Computed values

crystal, symmetry, system, method, third-order anharmonic force in classically sampled thermal configurations as a percent of the harmonic force, 4ph percentage of the scattering rate of heat-carrying modes, Wigner coherence term as a percentage of total κL
PrBr3, P63/m, at 600 K, r²SCAN+rVV10, 25, 11, 23